DFT results

compound & symmetry & system & method & remark & isotropic hyperfine constant a_iso of ¹³⁹La [MHz] & anisotropic ¹³⁹La hyperfine coupling constant b (A∥ = a + 2b) [MHz] \\
\hline
hexagonal lanthana & #164 & hafnium–zirconium complex (Hf_{La}–Zr_{La}), charge +1, spin 1/2, about Cs symmetry, nucleus: La with 7 O at 2.39 to 2.83 Å, 5.09 Å from the atom with the most spin & PBEsol on HSE06 geometries & this charge is never the stable one; the isotropic part lacks core polarization & -4.72 & 2.80 \\